{"formula": "ZrHfO4", "sg": "P21", "xc": "DFT-HSE06", "calculated VBM–CBM gap [eV]": 5.34}
{"formula": "HfW2O8", "sg": "C2/m", "xc": "DFT-HSE06", "calculated VBM–CBM gap [eV]": 4.88}
{"formula": "Ac2SiO5", "sg": "P21/c", "xc": "PBE0", "calculated VBM–CBM gap [eV]": 6.24}
{"formula": "RbH2N3O9", "sg": "P1", "xc": "DFT-HSE06", "calculated VBM–CBM gap [eV]": 4.80}
{"formula": "RaCs2O2", "sg": "R-3m", "xc": "DFT-HSE06", "calculated VBM–CBM gap [eV]": 2.06}
{"formula": "Sc6BiSe4", "sg": "Cmcm", "xc": "DFT-HSE06", "calculated VBM–CBM gap [eV]": 0.00}
{"formula": "Lu3O4HSe", "sg": "R-3m", "xc": "G0W0 with spin-orbit coupling", "calculated VBM–CBM gap [eV]": 3.51}
{"formula": "PbSr3Se4", "sg": "Pm-3m", "xc": "DD-r²SCANH with spin-orbit coupling", "calculated VBM–CBM gap [eV]": 0.96}